Calculated properties

Within r²SCAN+rVV10, a surface Rh atom (bonded to H and 9 Rh; level with the adsorbate-free surface's top heavy atom) beside reacted Ta(NMe2)5 (split into C8H24N4Ta (on Rh) and C2H6N (on Rh)) on clean Rh(111) (at a coverage of 1.01/nm²) (remark: other products may be lower) is found to have a bond length Rh-H of 1.99 Å, a shortest bond length Rh-Rh of 2.62 Å and a longest bond length Rh-Rh of 2.69 Å.